CaFe3Al9 in C2/m, compare: mixture
functional: RPBE against the same mixture relaxed again
RPBE formation energy with respect to the mixture of competing phases: 18 meV/atom